First-principles data

rev-vdW-DF2//r²SCAN+rVV10 gives the reaction SnH4(g) → SnH3* + H* (dissociative adsorption; SnH3 goes to the Si adatom and H to the Si rest atom) at an adatom and the nearest rest atom (bare Si and bare Si) on clean Si(111)-(2×2) with adatoms (surface cell area 1.54 nm²) (remark: not checked against measurements) an adsorption energy before reaction (negative if bound) of -0.29 eV and a reaction energy (from the separated reactants to the product, at the best site found) of -2.03 eV.